DFT-LDA predicts that SnIn2Te4 in R-3m (remark: doubtful: it includes the strain energy of another functional's geometry) has an energy of formation of -0.24 eV/atom.